Calculated properties

BaAsP2 [P-1]
functional: r2SCAN
elastic Debye temperature: 263.2 K

Cs₂Rb₂KCuSb₂ [R-3m]
functional: PBEsol
elastic Debye temperature: 115.9 K